crystal & symmetry & method & volume after relaxation with a machine-learning interatomic potential instead of DFT [Å³/atom] & E_f (MLIP energy and geometry, not DFT-relaxed) [eV per atom] & ML-potential decomposition energy (negative if stable, structure relaxed by the potential and not by DFT) [meV/atom] \\
\hline
InPd2Na & No. 139 & a learned potential, on a structure that the potential relaxed and DFT didn't & 16.69 & -0.398 & 66 \\